DFT results

Sn3CuAgNi7 [Imm2, no. 44]; HISS; density of states N(E) averaged over approximately EF ± 0.4 eV: 0.369 states/eV per atom